r²SCAN+rVV10 predicts that graphite (C) [P63/mmc] (remark: doubtful) has an optical extinction coefficient at a wavelength of 193 nm of 0.668.
r²SCAN predicts that ZrMoWO8 [Cc] (remark: doubtful: two programs disagree under PBEsol) has an optical extinction coefficient at a wavelength of 193 nm of 1.306.